Simulation summary

Formula	Symmetry	Case	Theory	Remark	Result
molecular O$_2$ trapped interstitially in an amorphous In/Ga/Zn oxide, In:Ga:Zn = 1:3:2	-	adjacent to a void, where the charge 0 state is a triplet O$_2$ molecule with no metal bound to either O, Fermi energy at the conduction band edge, relative to gaseous O$_2$	HSE06 (relaxed in HSE06)	a learned potential made the glass; not checked against measurements, and a related check on crystals missed; without dispersion; one site in one model	formation energy (charge 0) 0.87 eV; formation energy (charge -1) 0.13 eV; formation energy (charge -2) -0.62 eV
cubic Ta	Im-3m	free-standing (110) slab, 3.98 nm thick,, 17 monolayers, 300 K, transport along [1-1-1], projected onto atomic spheres	DFT (r2SCAN)	-	share of the ballistic conductance (layer 7 from the top) 6.2 %; share of the ballistic conductance (layer 8 from the top) 6.2 %; share of the ballistic conductance (layer 9 from the top) 6.1 %
amorphous mixed oxide of indium, gallium and zinc in the atomic proportions 10:1:1	-	In atom (neighbours O at 2.13, 2.15, 2.16 and 2.17 Å; H at 1.82 Å; nearest metal In at 3.17 Å; 1.82 Å from the defect) at an O vacancy holding one H (charge -1; as H on metal; the missing O was bonded to 3 In; nearest metals In at 2.1 Å, In at 2.2 Å, In at 2.3 Å, In at 2.6 Å and In at 3.6 Å)	LAK ΔSCF on r2SCAN geometries	not checked against measurements; a learned potential made the glass; it may ionize in a larger cell; metals trap two of the electrons, and in HSE06 such forms are almost never as stable as charge +1; without the cell's charged background, about 0.2 eV higher per unit of positive charge	core-level In 3d binding-energy shift (relative to its element's mean in the defect-free film) 0.37 eV
cubic Pt	Fm-3m	F–vacancy complex, F neighboring 12 Pt, incl. vacancy formation, μ_F from F$_2$(g)	DFT (r2SCAN)	not checked against measurements; run without spin, though r2SCAN would give the crystal moments	solution energy (without zero-point energy) 0.27 eV; solution energy (with zero-point energy) 0.26 eV